hydrogenated silicon-rich silicon nitride (SRN, a-SiN:H, H atomic fraction 13%) represented by Si52N56H16, reaction Si-Si + HCl → Si-Cl + H-Si of one molecule with one Si-Si bond, at one 2.44 Å bond picked as typical, with the attacked Si bonded to 3 N and 1 Si, and the leaving Si to 3 N and 1 Si at angles of 90°, 114° and 119° to the bond, in the product / r2SCAN+rVV10 (remark: the glass is a bond-switching model) / distance of the leaving Si from the Si under attack: 3.55 Å / Si–Cl_mol distance at the attacked Si: 2.16 Å / distance d(Cl–H) between the molecule's Cl and the H being transferred: 2.20 Å / distance d(Si–H) between the leaving and transferred atoms: 1.46 Å